Calculated properties

a mean-field microkinetic model on RPBE//rev-vdW-DF2 (worse than guessing on published processes) run on thermal ALD of Cu on Cu(111) from Cu(hfac)2, then HI, then H2, doses: 10 Pa for 2 s then 100 Pa for 10 s then 100 Pa for 10 s, with 5 s purges, hfac: hexafluoroacetylacetonate (remark: this model missed its lab check; the precursor already loosens a ligand as it lands; the model has no sink for the precursor's carbon, so any that stays limits growth; no growth of Cu; that may be false, as this functional puts deposition too far uphill) finished: net GPC (Cu, 100 °C) = 0.00 atoms/nm², net GPC (Cu, 200 °C) = -0.011 atoms/nm²